DFT results

Formula; Case; Theory; Distance between the recoiling atom and its original site 26.29 fs into the recoil [Å]; Distance between the recoiling atom and its original site 38.71 fs into the recoil [Å]; Distance between the recoiling atom and its original site 57.81 fs into the recoil [Å]; Distance between the recoiling atom and its original site 88.84 fs into the recoil [Å]; Distance between the recoiling atom and its original site 131.97 fs into the recoil [Å]; Distance between the recoiling atom and its original site 196.59 fs into the recoil [Å]
BN; primary N recoil, hexagonal BN structure, atom with 3 B neighbours, 192 atoms at 0 K, lattice from r2SCAN+rVV10, recoil direction [0.76 -1 0.24 -0.22] (24° from a bond), passing 0.6 Å from the B atom 1.3 Å along the path, one run with a 32.6 eV recoil; r2SCAN molecular dynamics; 2.14; 2.55; 2.90; 3.24; 2.86; 2.60